First-principles data

[r²SCAN+rVV10 with HSE06 band edges] TlLiS (space group #129), Li-on-Tl antisite defect (Li(Tl)), under the most favorable growth conditions for the defect: formation energy with Fermi level at valence band top (charge +2) = 0.73 eV, formation energy with Fermi level at valence band top (charge 0) = 0.72 eV